Computed values

PtMnS2 [R-3m], magnetic moments reversed on every other (0001) plane
functional: PBEsol
magnetization M: 0.00 μ_B/atom

C20H16Br4InS8Se8 [P-1], at a pressure of 2 GPa
functional: HSE06+D3(BJ)
DOS near E_F (about ±0.4 eV): 0.050 states/eV per atom

β-TeO2 [Pbca], at 4 GPa
functional: r2SCAN+D3(BJ)
remark: doubtful
directional harmonic mean hole mass ⟨1/m_h*⟩⁻¹: 0.739 m₀

PdO2F2 [P-1], at a pressure of 1 GPa
functional: mBJ
theoretical electronic band gap: 2.06 eV